DFT results

Sc-Hf-Al-Rh compound Sc3Hf2AlRh6 (Immm, orthorhombic), (010) biaxial strain, ε = -1.2% by MACE-MPA-0 (machine-learned potential) => lowest zone-centre optic mode frequency (negative when imaginary) 80.99 cm^-1
barium oxide Ba4O3 (P-43m, cubic), (111) biaxial strain, ε = +3.6% by r²SCAN => lowest zone-centre optic mode frequency (negative when imaginary) 74.55 cm^-1
rubidium silver gold selenide RbAgAu2Se2 (C2/m, monoclinic), in the unit cell of CsAgAu2Se2 by PBEsol => lowest zone-centre optic mode frequency (negative when imaginary) 32.87 cm^-1, average electronic part of the relative permittivity 6.004, isotropically averaged refractive index n(λ → ∞) 2.450
strontium bismuth oxide Sr4Bi2O (I4mm, tetragonal) by PBEsol => lowest zone-centre optic mode frequency (negative when imaginary) 52.27 cm^-1
scandium indium nitride ScInN2 (C2/m, monoclinic) by r²SCAN => lowest zone-centre optic mode frequency (negative when imaginary) 126.9 cm^-1, directionally averaged lattice thermal conductivity κL at room temperature 11.02 W/(m K), orientation-averaged phonon thermal conductivity at room temperature for isotopically pure material 11.03 W/(m K)
calcium mercury bromide CaHgBr2 (R-3m, rhombohedral) by r²SCAN => lowest zone-centre optic mode frequency (negative when imaginary) 15.95 cm^-1, average electronic part of the relative permittivity 3.266, isotropically averaged refractive index n(λ → ∞) 1.807, birefringence (ne − no) -0.061
HfZrPt2Ga4 (Amm2), at 12 GPa by r²SCAN => lowest zone-centre optic mode frequency (negative when imaginary) 86.73 cm^-1
RbLiZnO2 (P3m1) by PBEsol => lowest zone-centre optic mode frequency (negative when imaginary) 84.63 cm^-1, average electronic part of the relative permittivity 3.886, isotropically averaged refractive index n(λ → ∞) 1.971
K2YO6I (Fm-3m) by MACE-MPA-0 (machine-learned potential) => lowest zone-centre optic mode frequency (negative when imaginary) 91.97 cm^-1
Ni2STe (P-4m2, tetragonal), in the unit cell of Cu2STe by PBEsol => lowest zone-centre optic mode frequency (negative when imaginary) 83.20 cm^-1
Ti-Pt-Pd compound TiPtPd2 (Cmcm, orthorhombic) by PBEsol => lowest zone-centre optic mode frequency (negative when imaginary) 74.62 cm^-1, λep 0.211, electron mean free path at room temperature 30.08 nm
two-layer pseudowollastonite (CaSiO3), +2.4% [001] uniaxial strain by PBEsol => lowest zone-centre optic mode frequency (negative when imaginary) 68.91 cm^-1, average electronic part of the relative permittivity 2.913, isotropically averaged refractive index n(λ → ∞) 1.707; vs measured: unstrained CaSiO3 (pseudowollastonite, C2/c): refractive index = 1.611 (at 589 nm)